First-principles data

Within r2SCAN+rVV10, C18H18N8NiO2 [P-1, no. 2] is found to have a V_zz at the Ni nucleus of -3.86 ×10²¹ V/m², a η of the EFG at Ni of 0.93, a Ni quadrupolar coupling magnitude of 15.1 MHz, a max. NQR freq. (Ni) of 8.58 MHz, a V_zz at the O nucleus of -16.2 ×10²¹ V/m² and a η of the EFG at O of 0.81.
Ga2Zn2Au2Mg [C2/m, no. 12] was studied in r2SCAN, where its bandwidth of hyperbolic dispersion equals 0.00 eV and its absorptive part ε_2 of the interband dielectric function averaged from 800 to 2500 nm equals 23.
ZrAt2Br [Cmcm, no. 63] was studied in r2SCAN+rVV10, where its enthalpy of formation equals -1.08 eV/atom.
Within r2SCAN+U, Ba2BiCoO6 [I4/mmm] is found to have an enthalpy of formation of -2.00 eV/atom.
Within r2SCAN, Bi2AgPd6 [C2/m, no. 12] is found to have an average partial charge on palladium by Bader partitioning of -0.21 e, an average partial charge on silver by Bader partitioning of 0.07 e and an average partial charge on bismuth by Bader partitioning of 0.60 e.
Cu3Zr3C [Fd-3m, no. 227] was studied in r2SCAN, where its DOS at the Fermi level equals 0.63 per eV per atom.
Cr4LaN4 [I4/m, no. 87] was studied in r2SCAN (remark: metallic, and in good metals electrons carry most of the heat), where its ratio of bulk to shear moduli (K/G) equals 1.41, its longitudinal wave velocity equals 7.32 km/s, its shear sound velocity equals 4.42 km/s, its mean acoustic wave velocity equals 4.89 km/s, its Debye temperature equals 650 K and its minimum lattice thermal conductivity κ_min equals 1.8 W/m·K.
Within r2SCAN, Pt3Rh3Cr2 [Pmmm, no. 47] is found to have a relative change in magnetic moment per unit volumetric strain, (dM/M)/(dV/V) of 1.05 and an incompressibility K of 232 GPa.